DFT results

amorphous SiO₂ with 4.1×10¹⁴ OH/cm², bis(ethylcyclopentadienyl)ruthenium adsorbed on a full inhibitor layer of (3-aminopropyl)triethoxysilane (bound by APTES + H* → SiC7H18NO2* + C2H6O; 1.4 per nm²), 1.45 nm² cell by ωB97M-V//r2SCAN+rVV10 (remark: not checked against measurements; one patch of a glass that a learned potential made; the slab has a lower form) => molecular adsorption energy (negative if bound) -0.99 eV